Simulation summary

FePt5 [Amm2] by r²SCAN => total DOS at the Fermi energy calculated with SOC 0.84 per eV per atom, atomisation energy per atom including spin-orbit effects 5.18 eV per atom
Ti2VIr [Ama2] by r²SCAN => total DOS at the Fermi energy calculated with SOC 0.88 per eV per atom, atomisation energy per atom including spin-orbit effects 5.68 eV per atom
Mg3Ir2PtIn3 [P-62m] by r²SCAN => total DOS at the Fermi energy calculated with SOC 0.43 per eV per atom
CsMnUS3 [Cmcm] by r²SCAN+rVV10 => total DOS at the Fermi energy calculated with SOC 0.23 per eV per atom
Pt7AlSi2 [I4/mmm] by r²SCAN => total DOS at the Fermi energy calculated with SOC 0.37 per eV per atom, atomisation energy per atom including spin-orbit effects 5.61 eV per atom
Zr4AgAuC2 [Amm2] by r²SCAN => total DOS at the Fermi energy calculated with SOC 0.59 per eV per atom
Sr3Al2Sb4 [C2/m] by r²SCAN+rVV10 => total DOS at the Fermi energy calculated with SOC 0.04 per eV per atom
NiSnSe4 [Imma] by r²SCAN => total DOS at the Fermi energy calculated with SOC 0.24 per eV per atom
AuZn2Ga [P2_1/m] by r²SCAN => total DOS at the Fermi energy calculated with SOC 0.24 per eV per atom
BaYSn2 [P4/mmm] by r²SCAN => total DOS at the Fermi energy calculated with SOC 0.46 per eV per atom
Zr5Sn [Cmmm] by r²SCAN => total DOS at the Fermi energy calculated with SOC 0.86 per eV per atom
ScTiCoIr [F-43m] by r²SCAN => total DOS at the Fermi energy calculated with SOC 0.35 per eV per atom, atomisation energy per atom including spin-orbit effects 5.65 eV per atom
Hf6Ga2B [P-62m] by r²SCAN => total DOS at the Fermi energy calculated with SOC 0.73 per eV per atom
WRu4Ga3 [R-3m] by r²SCAN => total DOS at the Fermi energy calculated with SOC 0.31 per eV per atom
HfTiSbP [P6_3mc] by r²SCAN => total DOS at the Fermi energy calculated with SOC 0.26 per eV per atom
MoRh2Ir [Cmcm] by r²SCAN => total DOS at the Fermi energy calculated with SOC 0.74 per eV per atom
CuCoIrS4 [Imma] by r²SCAN => total DOS at the Fermi energy calculated with SOC 0.56 per eV per atom, atomisation energy per atom including spin-orbit effects 4.31 eV per atom
LaPt4Ag [F-43m] by r²SCAN => total DOS at the Fermi energy calculated with SOC 0.87 per eV per atom
Bi2AuO5 [P4/ncc] by r²SCAN => total DOS at the Fermi energy calculated with SOC 0.44 per eV per atom
Zr2NbTe6 [C2/m] by r²SCAN+rVV10 => total DOS at the Fermi energy calculated with SOC 0.38 per eV per atom
ZrAuAl [Pnma] by r²SCAN => total DOS at the Fermi energy calculated with SOC 0.44 per eV per atom
YIrAl4Ge2 [R-3m] by r²SCAN => total DOS at the Fermi energy calculated with SOC 0.25 per eV per atom
Hf2Zr3Ga3 [P6_3/mcm] by r²SCAN => total DOS at the Fermi energy calculated with SOC 0.76 per eV per atom
Hf6Co7Ga16 [Fm-3m] by r²SCAN => total DOS at the Fermi energy calculated with SOC 0.61 per eV per atom